Calculated properties

formula	case	functional	remark	excess stress per surface in the direction of the 5.35 Å cell edge (positive values tensile) [N/m]	half the slab's total excess 2D stress perpendicular to the 5.35 Å lattice vector (tensile positive) [N/m]	magnitude of the excess shear stress per face along the 5.35 Å cell edge [N/m]
isolated slab with 8 metal-atom layers built from bulk ferroelectric Pca21 ZrO2 in the (011) orientation	polar axis c, at +1.5% biaxial strain, bare, faces named by its polarization as cut	r2SCAN+rVV10	not checked against measurements; the film left that phase as it relaxed, and what it became depends on the search	-4.82	7.96	0.03